Calculated properties

Compound  Symmetry  System  Theory  Remark  Result
amorphous oxide with a metal composition of In:Ga:Zn = 2:1:2  -  In atom (bonded to 6 O; 3.04 Å from the defect) at interstitial H (charge -1; as a hydroxyl; nearest metals Zn at 2.4 Å, In at 2.5 Å, Zn at 2.7 Å, In at 2.9 Å and In at 3.0 Å)  r2SCAN  such values missed their lab check, which had only other elements; a learned potential made the glass; it may ionize in a larger cell; metals trap two of the electrons, and in HSE06 such forms are almost never as stable as charge +1  ¹¹⁵In NQCC (C_Q) -187 MHz; EFG asymmetry parameter η 0.35
Bi₃SbTe₆  R-3m  zinc in an interstitial position, an ordered alloy  HSE06  -  shortest Zn–Te bond length, q = +2 2.57 Å; shortest Zn–Sb bond length, q = 0 2.63 Å
F-43m InSb containing 4.5×10²⁰ cm⁻³ of Cd_In defects (3.12% of In sites)  -  periodic array of neutral dopants, at the undoped r2SCAN+rVV10 lattice, no spin-orbit coupling  LAK on r²SCAN geometries  not checked against measurements  folding-corrected band slope dE/dk at the Fermi surface relative to the undoped band's 0.99; Bloch spectral weight of the unfolded band at the Fermi level EF 96 %; fraction of the band's weight on cadmium at the Fermi surface 1.6 %; fraction of the band on the replaced host atom prior to doping, at the Fermi surface 0.7 %
initially bare cubic TaN(100), then modified (N replaced by O: 5.2 per nm²)  -  recoil ejection of O from the surface, kick along the outward normal to the O atom, which has 2 O-Ta bonds to the surface and is outermost, 0.77 nm² cell at 0 K  r2SCAN  -  mean length of its O-Ta bonds to the surface before the kick 1.97 Å; initial Bader charge of the O recoil atom -1.12 e; pre-recoil average Bader net charge of the tantalum atoms bonded to it 2.17 e
Si₃H₈ on Si-terminated MnP-type RhSi(011) (cell axes b < a < c) pre-covered with 7.6 Cl/nm²  -  1.58 nm² cell  rev-vdW-DF2  this method missed its lab check on clean surfaces; an adsorbed state may be short-lived; it may split as it lands; it binds differently on the clean surface  change in adsorbate binding energy from the clean surface (positive = weakened, negative = strengthened) 0.74 eV
baddeleyite-type hafnia  -  yttrium-for-hafnium substitution complexed with a nitrogen-for-oxygen substitution, charge -1, spin 1/2, on the O site with 4 Hf at a mean 2.20 Å, about C1 symmetry, nucleus: O with 3 Hf at 2.04 to 2.15 Å, 2.79 Å from the atom with the most spin  HSE06  this charge is never the stable one  p-orbital spin population in the atom's PAW sphere 0.028 electrons
bare hexagonal La₂O₃(0001) surface  -  F atom (in F4S; bonded to S, and to La of the surface; F-S 1.85 Å, F-surface La 2.73 Å) of reacted SF6 (split into F4S (on La) and 2 × F (on La)), coverage 0.83 per nm²  HSE06 ΔSCF on r²SCAN+rVV10 geometries  its lab check passed, but had no case like this; other products may be lower; a little less sure, as it converged slowly  F 1s binding energy (referenced to the vacuum level of the adsorbate-free surface, calibrated to one measured line) 689.74 eV
the reaction CH3OH* → CH2OH* + H* on Rh(211) precovered with 1.7 acac per nm²  -  1.78 nm² cell, acac: acetylacetonate  optB88-vdW//rev-vdW-DF2  the same calculation in rev-vdW-DF2 missed its lab check on clean surfaces' barriers; the barrier may be too high, as the path starts above the reactants' lowest state; the clean surface's cell may differ in width  ΔEa,app (covered − clean), with gas-phase reference states -0.02 eV
niobium diboride (NbB₂)  P6/mmm  rhenium-for-niobium substitution  r2SCAN  not checked against measurements; the ideal crystal is unstable in this method  dissolution energy of Re with elemental bulk Re and Nb as reference states 2.98 eV
ordered Hf₀.₅Zr₀.₅O₂  Pc  cobalt-for-hafnium substitution, polar orthorhombic phase, Hf and Zr in alternate (001) planes, charge -1, spin 2, about C1 symmetry, nucleus: O with 2 Zr at 2.09 to 2.22 Å, 1 Co at 2.22 Å and 1 Hf at 2.23 Å, 2.22 Å from the atom with the most spin  r²SCAN on HSE06 geometries  in a test radical the isotropic part was over 25% off the all-electron value  ¹⁷O A_iso -11.0 MHz; axial component of the ¹⁷O hyperfine tensor, (A∥ − A_iso)/2 -4.05 MHz
gaseous AlF2I  -  name: difluoroiodoaluminium  binary-encounter-Bethe (BEB) theory on G0W0 levels//ωB97X-D3(BJ)  not checked against measurements  electron energy at the peak of the ionisation cross section 74 eV
amorphous oxide with a metal composition of In:Ga:Zn = 2:3:1  -  In atom (with a share of the trapped electrons; neighbours O at 2.09, 2.27, 2.30, 2.46 and 2.50 Å; nearest metal In at 2.85 Å; 2.3 Å from the defect) at an O vacancy (charge 0; the missing O was bonded to 3 In and 1 Ga; nearest metals In at 1.7 Å, In at 2.3 Å, Ga at 2.5 Å, Ga at 2.8 Å and In at 2.8 Å)  r²SCAN ΔSCF  not checked against measurements; a learned potential made the glass  In 3d binding energy relative to the average for indium in the defect-free film -0.53 eV
reaction Ni(tmeda)Cl2* + Al(CH3)3* → Ni(tmeda)Cl* + Al(CH3)3Cl* on Ni(111)  -  tmeda: tetramethylethylenediamine  rev-vdW-DF2  this method puts whole depositions too far uphill; a bond is so stretched that an adsorbate may be little more than its pieces  reaction energy relative to isolated adsorbed species, without coadsorbate interactions -1.03 eV
pristine (010) facet of β-phase Ga₂O₃  -  surface O atom (bonded to Ga, and to C of the adsorbate; 0.2 Å above the adsorbate-free surface's top heavy atom) beside intact adsorbed acetylacetone (enol), coverage 0.73 per nm²  r²SCAN ΔSCF on r²SCAN+rVV10 geometries  its lab check passed, but had no case like this; the surface is metastable, as it has a lower form; at best metastable, as a reacted form is lower; a bond of the surface opens  O 1s binding energy (referenced to the vacuum level of the adsorbate-free surface, calibrated to one measured line) 536.70 eV; XPS chemical shift of O 1s from the substrate component 0.36 eV; initial-state O 1s chemical shift referenced to the substrate signal 0.08 eV; screening component of the substrate-referenced oxygen 1s binding-energy shift 0.28 eV
In-Zn-O in the amorphous phase (In:Zn at. ratio 1:2)  -  O atom (bonded to 1 In and 3 Zn; 3.12 Å from the defect) at an O vacancy holding one H (charge +1; as H on metal; the missing O was bonded to 5 Zn; nearest metals Zn at 1.9 Å, Zn at 2.0 Å, Zn at 2.1 Å, Zn at 2.4 Å and Zn at 2.5 Å)  r2SCAN  not checked against measurements; a learned potential made the glass; without the cell's charged background, about 0.2 eV higher per unit of positive charge; with the core hole its sign may differ  O 1s binding energy shift without final-state effects, relative to the O average in the defect-free film 0.36 eV; initial-state chemical shift of the O 1s XPS binding energy from the same atom's defect-free value 0.07 eV
AlN(0001) that is otherwise H-covered  -  reaction N2H4(g) + C2H5* → N2H3* + C2H6(g) (exchange with a surface group; the molecule's H atom bonds to the surface group's C atom, and the rest of the molecule stays on the surface) at a surface Al atom, H on three top atoms in four, a neighbouring Al bears H, 1.00 nm² cell  transition-state theory on RPBE//r²SCAN+rVV10  not checked against measurements; the surface rearranged as it relaxed  log10(r/s⁻¹) per free site from the gas at 1 Torr and 1100 °C 1.4; log10(r/s⁻¹) per free site from the gas at 1 Torr and 1350 °C 1.5; log10(r/s⁻¹) per free site from the gas at 1 Torr and 1600 °C 1.5; log10 surface reaction rate constant (s⁻¹, from the adsorbed state, 1100 °C) 7.2; log10 surface reaction rate constant (s⁻¹, from the adsorbed state, 1350 °C) 8.0; log10 surface reaction rate constant (s⁻¹, from the adsorbed state, 1600 °C) 8.7
hydroxylated α-Al₂O₃(0001) with a bridging OH density of 15.3 nm⁻²  -  band of the symmetric C-H stretch of CH2 bonded to C and Zn (one mode per cell) at the reacting site after the step O-SiMe3* + ZnEt2 → O-ZnEt* + SiMe3Et (earlier: SiMe3(NMe2) binds at O-H and loses NMe2 as HNMe2), 1.4 nm² cell  PBEsol  another conformer than in r2SCAN+rVV10; the product may have lower forms  avg. bond length (stretching bonds) 1.106 Å
Ir(111) with no preadsorbed species  -  band of the symmetric C-H stretch of CH3 bonded to C (one mode per cell) at the reacting site before the step Et* + H* → C2H6 (earlier: C2H6 dissociates at a bond to H), 1.0 nm² cell  rev-vdW-DF2  not checked against measurements  surface-normal component of the infrared intensity per cell 0.1 km/mol
diffusion of the Si vacancy along the coincidence interface of tetragonal MoSi2(110) with Ru(0001)  -  matched at 7:19 surface cells, rotated by 4.2°, Ru strained by 1.6% and 1.3%  r2SCAN  this method missed its lab check; an idealized interface  migration barrier in the easiest direction minus the bulk's, plus the segregation energy -0.30 eV
cluster of 3 Rh atoms on Mo(110) precovered with 0.5 ML of O at threefold sites in a (2×1) pattern  -  lowest form found, including any reaction with the surface  PBEsol  the same calculation in r2SCAN+rVV10 missed its lab check; may include a change of the surface itself; it reacts with the surface, and a lower structure may well be missing  cluster binding energy per atom vs. separated adatoms on the surface (positive = bound) 0.38 eV
gallium(III) nitride (GaN)  -  phosphorus-for-nitrogen substitution complexed with an aluminum-for-gallium substitution, net spin 1 μB at charge +1 and 0 μB at charge 0  r2SCAN  the pair isn't bound at some charges; one charge would lose its carrier to a band; depends on the cell's size; such values missed their lab check  accepting-mode phonon energy ħΩ for charge state +1, along the +1/0 configuration coordinate 28 meV; reorganization energy in charge state 0, from the optimized geometry of charge state +1 0.25 eV; SHR in charge state 0, from the geometry of charge state +1 4.1; accepting-mode phonon energy ħΩ for charge state 0, along the +1/0 configuration coordinate 40 meV; full width at half maximum of the emission band at 0 K for electron capture at charge +1 0.32 eV
a single Si adatom on Ag(110)  -  -  r²SCAN+rVV10  -  ΔE for adatom–surface atom exchange 0.133 eV
one palladium atom replacing titanium at a lattice site 4.2 Å below the terminating aluminum layer of the gamma-phase TiAl (110) surface  -  indices of the four-atom cell  rev-vdW-DF2  this method missed its lab check on pure metals  E_f(Pd_Ti) with respect to solid Pd and Ti -0.39 eV
silicon (100) surface (2×1) whose dimers each carry one hydrogen atom and one NH₂ group, with all the groups on the same side of the row  -  F atom (in F4S, which has no bond to the surface; bonded to S; accepting an H bond from N; one of 2 alike) of reacted SF6 (split into F4S (with no bond to the surface) and 2 × F (on Si)), coverage 0.85 per nm²  r²SCAN ΔSCF on r²SCAN+rVV10 geometries  its lab check passed, but had no case like this; other products may be lower  F 1s binding energy (referenced to the vacuum level of the adsorbate-free surface, calibrated to one measured line) 690.33 eV
an O vacancy with added H near the interface of orthorhombic Hf0.5Zr0.5O2(100) on amorphous SiO2  -  1.8 Å into the orthorhombic Hf0.5Zr0.5O2 from interface 2  r2SCAN  one site in one model; the passivant doesn't stay bonded at the defect; its depth differs with its charge; this method missed its lab check  relaxed O-H bond length, charge +3 0.968 Å; harmonic-approximation O-H stretch wavenumber ν̃ at q = +3 3695 cm⁻¹; O-H stretch wavenumber with anharmonic correction, charge +3 3506 cm⁻¹; harmonic O-D stretch wavenumber at charge state +3 2690 cm⁻¹; anharmonic ν(O-D), q = +3 2589 cm⁻¹
clean Ge(001)-(2×1) surface  -  reaction GeH4(g) → GeH3* + H* (dissociative adsorption; GeH3 goes to the B atom and H to the Ge atom) at the two atoms of one dimer (bare Ge and bare B), 2.56 nm² cell  rev-vdW-DF2//r²SCAN+rVV10  r2SCAN+rVV10 missed its lab check on barriers; a barrierless path may exist; one fragment hasn't reached its own site; other bonds change too; the saddle may be that of another motion  reverse reaction barrier 0.97 eV
gas-phase dissociation Sc(NH2)(NEtMe)2⁺ (rearranged) → Sc(NEtMe)2⁺ (rearranged) + NH2  -  -  ωB97M-V//ωB97X-D3(BJ)  not checked against measurements  dissociation energy at 0 K 2.32 eV
Ti2N  P42/mnm  cleavage on the (100) plane, anti-rutile-type structure, cut between atomic planes 0.46 Å apart, with Ti outermost on both sides  r2SCAN  -  surface broken bond density Db 13.4 per nm²; longitudinal modulus along the plane normal 304 GPa
hafnium orthosilicate (HfSiO₄)  I4₁/amd  yttrium-for-hafnium substitution complexed with a fluorine-for-oxygen substitution, charge 0, atom: F with 1 Si at 1.66 Å, 1 Y at 2.32 Å and 1 Hf at 2.47 Å, part of the defect  r2SCAN  -  F Bader charge q (ground state) -0.87 e
monoclinic ZrO2  P21/c  N on O's site next to Si on Zr's site, charge 0, spin 1/2, on the O site with 4 Zr at a mean 2.21 Å, about C1 symmetry, nucleus: Zr with 6 O at 2.00 to 2.27 Å and 1 N at 2.86 Å, 2.86 Å from the atom with the most spin  PBEsol on HSE06 geometries  this charge is never the stable one; the isotropic part lacks core polarization  axial hyperfine parameter b of ⁹¹Zr (defined by A∥ = a + 2b) -1.27 MHz
HfN(100) slab, initially bare, with F surface coverage of 4.9 atoms per square nanometre  -  removal of one surface atom as HfF4(g), 0.81 nm² cell  rev-vdW-DF2//r²SCAN+rVV10  not checked against measurements; an upper bound; r2SCAN+rVV10's magnetism here may be an artefact  lowest removal energy found among the sites, with any ligands supplied by the surface 5.41 eV
amorphous In-Ga-Zn oxide (In:Ga:Zn = 1:1:2)  -  O atom (of a hydroxyl; neighbours Zn at 2.09 Å (which has 4 O), In at 2.16 Å (6 O), In at 2.32 Å (5 O); H at 0.995 Å; 1.0 Å from the defect) at interstitial H (charge +1; as a hydroxyl; nearest metals Zn at 2.5 Å, Zn at 2.5 Å, In at 2.7 Å, In at 2.7 Å and In at 2.7 Å)  HSE06 on r²SCAN geometries  such values missed their lab check; a learned potential made the glass; includes a lasting rearrangement of the glass  C_Q(¹⁷O) -4.43 MHz; EFG asymmetry parameter η 0.61